ZnAl4O7(201) (space group C2/c, no. 15) (outermost layer Al, subsurface O, Al and 2 O, from the bulk band edges) was studied in HSE06, where its conduction band minimum below the vacuum level equals 2.55 eV. Within HSE06, the (10-11) surface of SrCoRuO6 (space group P312) (ending in half a plane of O over 2 O and Ru, from the bulk band edges) is found to have an E_vac − E_VBM of 7.21 eV. Cl_Se in Sr2Si2Se5 (space group P2_1/c, no. 14) (4e site (0.33, 0.51, 0.29)) was studied in r²SCAN+rVV10 with HSE06 band edges, where its no. of unpaired e⁻ (charge +1) equals 0.00, its no. of unpaired e⁻ (charge 0) equals 1 and its no. of unpaired e⁻ (charge -1) equals 0.00. Within r²SCAN+U, the (011) surface of Na2Ni(SO4)2·4H2O (space group P21/c) (ending in half a plane of O over half a plane of O, half a plane of O and Na) is found to have an outward relaxation of surface O atoms relative to the slab center of -0.24 Å. Within r2SCAN, Ni3Pt(112) (space group I4/mmm, no. 139) (outermost layer Ni3Pt, subsurface Ni3Pt) is found to have a mean in-plane tensile surface stress of 2.3 N/m. S vacancy in AgGaGeS4 (space group I-4) was studied in r²SCAN with HSE06 band edges, where its ZPL (e⁻ capture at q = +2) equals 1.82 eV, its relaxation energy for electron capture in charge state +2 equals 0.61 eV, its average phonon energy for electron capture in charge state +2 equals 31 meV, its lower-bound Huang-Rhys factor for capture of an electron by the defect with charge +2 equals 19.9, its classical nonradiative multiphonon (NMP) barrier for electron capture in charge state +2 equals 0.61 eV and its luminescence band maximum for radiative capture of an electron by the defect with charge +2 equals 1.22 eV. Within r²SCAN with HSE06 band edges, Cr_i in ordered PbZr0.5Ti0.5O3 (space group R3m, no. 160) (remark: further charges may be stable) is found to have a ZPL (e⁻ capture at q = +3) of 1.96 eV, a relaxation energy for electron capture in charge state +3 of 0.60 eV, an average phonon energy for electron capture in charge state +3 of 54 meV, a classical nonradiative multiphonon (NMP) barrier for electron capture in charge state +3 of 0.78 eV, a luminescence band maximum for radiative capture of an electron by the defect with charge +3 of 1.36 eV and an emission bandwidth at 300 K for electron capture by a center of charge +3 of 0.48 eV. Zr on Sc's site in Rb2YScTe4 (space group P2/m) was studied in r²SCAN+rVV10 with HSE06 band edges, where its charge-state transition level (1+/0) referenced to the VBM equals 1.15 eV, its charge-state transition level (1+/0) under the CBM equals 0.62 eV, its charge-state transition level (0/1-) referenced to the VBM equals 1.68 eV and its charge-state transition level (0/1-) under the CBM equals 0.08 eV. Within HSE06, O1-nickel(IV) oxide(0001) (space group P-3m1, no. 164) (outermost layer O, subsurface Ni, from the bulk band edges) is found to have an E_vac − E_VBM of 9.41 eV. Si_Y–Al_Y in bixbyite yttrium sesquioxide was studied in r2SCAN (remark: the host may rearrange around Al_Y–Si_Y(+3)), where its Eb for Al_Y^1+ + Si_Y^2+ -> (Al_Y-Si_Y)^3+ (energy cost of separating the pair) equals 0.64 eV. Mo3MnGa2C2(0001) (space group P3m1, no. 156) (outermost layer Ga, subsurface Mo, C, Mo, Ga and Mo) was studied in r2SCAN, where its work function equals 4.72 eV. A random alloy of Co0.25Ni0.75Si (space group P213) was studied in r2SCAN, where its formation energy from the elements equals -0.41 eV per atom. The (101) surface of Na2SnO3 (space group C2/c) (ending in O over Na2SnO) was studied in r2SCAN, where its outward relaxation of surface O atoms relative to the slab center equals 0.02 Å. Within r²SCAN with HSE06 band edges, V_Zn in 8H-zinc monosulfide (Wyckoff site 2b, x = 1/3, y = 2/3, z = 0.12) (remark: further charges may be stable) is found to have a charge-state transition level (1-/2-) referenced to the VBM of 1.32 eV and a charge-state transition level (1-/2-) under the CBM of 2.06 eV. Within HSE06, the (10-11) surface of Tl2Nb6VCl18 (space group R-3) (ending in Cl over V, from the bulk band edges) is found to have a conduction band minimum below the vacuum level of 4.03 eV. Within r²SCAN+rVV10 with HSE06 band edges, V_Al in AuAlTe2 (space group Ibam, no. 72) (under the most favorable growth conditions for the defect) is found to have a defect formation energy at the valence band maximum (q = +1) of 1.84 eV, a defect formation energy at the valence band maximum (q = 0) of 2.04 eV, a defect formation energy at the valence band maximum (q = -1) of 2.52 eV, a defect formation energy at the valence band maximum (q = -2) of 3.69 eV and a defect formation energy at the valence band maximum (q = -3) of 5.04 eV.